DFT results

Compound, Symmetry, Functional, N(E) within ~0.4 eV of EF [states/eV per atom]
monoclinic Co2NbTiSi2, Cm, TM, 0.613